Simulation summary

crystal	system	theory	remark	result
polar o-phase (Pca21) HfO2 (111) film with 5 layers of metal ions and vacuum on both sides	polar axis along c, 4 O per surface replaced by 2 F each, per 45 Å² cell	r²SCAN+rVV10	not checked against measurements	mean d(M–O_3c) at the P⁻ surface 2.09 angstrom; mean QTAIM charge of O coordinated by 3 cations at the negative-polarization surface -1.30 e
free-standing (100) slab of tetragonal (P42/nmc) ZrO2 with 8 cation layers	indexed with a = 3.6 Å, b = 3.6 Å, c = 5.2 Å, clean slab biaxially strained by +3%	r²SCAN+rVV10	not checked against measurements; the film left that phase as it relaxed, and what it became depends on the search	mean bond distance from surface O to its 3 nearest-neighbor cations 2.18 angstrom; avg. Bader charge of surface O (CN = 3) -1.31 e
a free-standing (111) film of 5 cation layers cut from polar orthorhombic (Pca21) Hf0.5Zr0.5O2	polar axis c, Hf and Zr in alternate planes, with 2 H2O taken up on each face per 45 Å² cell	r²SCAN+rVV10	not checked against measurements	mean d(M–O_3c) at the P⁻ surface 2.12 angstrom; mean QTAIM charge of O coordinated by 3 cations at the negative-polarization surface -1.32 e; mean d(M–O_4c) at the P⁻ surface 2.18 angstrom; mean QTAIM charge of O coordinated by 4 cations at the negative-polarization surface -1.35 e; mean bond length ⟨d⟩ between OH and its 1 cation neighbour on the face with negative bound charge 2.03 angstrom; mean Bader charge on OH bonded to 1 cation at the negative polar face -0.65 e